Calculated properties

clean monoclinic HfO2(-111), ordered monolayer of the amine C4H11N (R-NH2 → RNH2*, R = butyl), 1-molecule cell, 2.29 molecules/nm²
functional: rev-vdW-DF2
remark: this kind of calculation missed its lab check
adlayer thickness from the outermost atom of the uncoated surface to that of the adsorbates, disregarding hydrogen: 3.0 Å

gas-phase dissociative ionization e⁻ + CpH → C5H5 (SMILES [C]1=CCC=C1) + H⁺ + 2 e⁻, parent molecule: cyclopentadiene
functional: ωB97M-V//ωB97X-D3(BJ)
thermodynamic threshold energy at 0 K: 18.41 eV

aqueous reaction H2SO4 + Ga(OH)2(OGa(OH)2(H2O))(H2O) → S(O)2(OH)(OGa(OH)2(H2O)) + Ga(OH)3(H2O), 1 mol dm⁻³ in pure water, undissociated forms, no explicit solvent
functional: ωB97M-V/C-PCM//B3LYP-D4
remark: checked against only a few measurements
reaction free energy at 25 °C: 6.6 kJ/mol

initially bare Ru(0001), after adsorbing 23.8 O per nm², removal of one surface atom as RuO(g), 0.76 nm² cell
functional: RPBE//r2SCAN+rVV10
remark: not checked against measurements; a rebuilt layer, which a real surface needn't reach; an upper bound; r2SCAN+rVV10's magnetism here may be an artefact
E_rem, lowest value among the sites found, any ligands sourced from the surface: 3.92 eV

a 6-atom Ir cluster on Ir(111), unreacted with the surface
functional: r2SCAN+rVV10
remark: this method missed its lab check; the program warned about an electronic state
energy of the heaped or upright form less the flat-lying form: 1.01 eV

Cl2 adsorbed on Si(110), with one H on each top Si atom, coverage 0.80 per nm², reacted: split into 2 × Cl (on Si), 1 Cl-Cl bond opened
functional: ωB97M-V//r2SCAN+rVV10
remark: not checked against measurements; other products may be lower
energy change on reactive adsorption of the gas-phase molecule (negative if exothermic): -3.29 eV

amorphous Al2O3 with 7.2 OH per nm², reaction O-H* + MoO2Cl2 → O-MoO2Cl* + HCl at a full inhibitor layer of benzenethiol (bound by PhSH + OH* → C6H5S* + H2O; 2.7 per nm²), less one molecule per cell,, 1.11 nm² cell, gas at 10 Pa
functional: transition-state theory on optB88-vdW//r2SCAN+rVV10
remark: not checked against measurements; one patch of a glass that a learned potential made; the slab has a lower form; with estimated vibrations
log10 of the net turnover frequency in s⁻¹ at 250 °C, neglecting competing reactions: -1.4
log10 of the net turnover frequency in s⁻¹ at 400 °C, neglecting competing reactions: -1.1
log10 of the net turnover frequency in s⁻¹ at 550 °C, neglecting competing reactions: -0.9

180° domain wall of (010) orientation in ZrO2 in its polar orthorhombic Pca2_1 structure, same tetragonal pattern in both domains, no polar-layer offset, +1.5% strain along a and 0% along b, both perpendicular to the polarization
functional: LDA on r2SCAN+rVV10 geometries
remark: not checked against measurements
domain wall energy density: 354.8 mJ/m²
DW motion barrier for a uniform one-step displacement of the whole wall, O confined to its cation tetrahedron: 15.5 mJ/m²

amorphous sp² network of BN, one NH3 molecule, passing through a ring of 9 B and 9 N at one periodic cell's bottleneck, centred 2.48 Å from the nearest atom of the undisturbed structure, closest contact 1.96 Å between H of the gas and N of the glass
functional: transition-state theory on r2SCAN+rVV10
remark: not checked against measurements; the glass is a bond-switching model; may hold only below about 10^-11 Pa; for the intact gas, which may also react with the glass; the barrier is only a lower bound for its path; one of the path's saddles is unconfirmed, so the barrier may be too low; a lower path may be missing; uncertain by an order of magnitude or more; a real film may be far more permeable
log10(P in mol/m/s/Pa) for the given cell, dilute-gas regime, 25 °C: -24.8

Si2N2O on Si(001), added O atom (bonded to 1 H at 0.97 Å and 1 Si at 1.59 Å with an angle of 122°; 3.9 Å into the amorphous Si2N2O from the interface) at a Si dangling bond (backed by two N and one O) with added OH (charge 0; 3.9 Å into the amorphous Si2N2O from the interface) in a stack
functional: hybrid DFT (HSE06)
remark: one small model of the interface
O IAO charge (ground state): -0.85 e

outward diffusion of C at the Pd(100) surface, 1.6 C atoms/nm², from its most stable site up to 2.15 Å deep to that on the surface
functional: rev-vdW-DF2 + harmonic transition-state theory
lg(k/s⁻¹) at 200 °C: 4.3
lg(k/s⁻¹) at 300 °C: 5.8
lg(k/s⁻¹) at 400 °C: 6.9

B–O scission by aqueous F⁻ in borosilicate glass modeled as the BF2–OSi(OH)3 cluster, 3 additional explicit water molecules, 1 M etchant, associative mechanism
functional: DLPNO-CCSD(T)/CBS//B3LYP-D4 plus ωB97M-V/SMD solvation
remark: this method missed its lab check
Gibbs free energy of association of the separated reactants into the reactant complex at 25 °C: 21.2 kJ/mol
relative free energy ΔG of the adduct IM1 at 25 °C (separated reactants taken as zero): -40.7 kJ/mol
ΔG(separated reactants → TS2) at 25 °C (H transfer): 37.7 kJ/mol
second-intermediate free energy referenced to the free reactants (adduct, 25 °C): 7.6 kJ/mol
Gibbs energy of the third transition state relative to the separated reactants (B-F forms and B-O breaks, 25 °C): 58.7 kJ/mol
G_rel of the product complex (25 °C, reference: infinitely separated reactants): -67.6 kJ/mol